DFT results

* amorphous Ga2O3, Ga atom (neighbours O at 1.82, 1.88, 1.88, 1.99 and 2.18 Å; nearest metal Ga at 2.79 Å), defect-free, quenched sample 7: r2SCAN ΔSCF (remark: not checked against measurements; a learned potential made the glass) ΔEB(Ga 2p) with respect to the pristine-film Ga average -0.25 eV